DFT results

* InMgCa2O (P4/mmm): PBEsol energy of formation -1.34 eV per atom
* Hf3Ge2 (P4/mbm), (101) surface plane, thickness t = 6.5 Å: r2SCAN mean distance to the nearest neighbour 2.683 Å, distance between the film's outermost nuclei 5.663 Å, shortest distance between two atoms 2.559 Å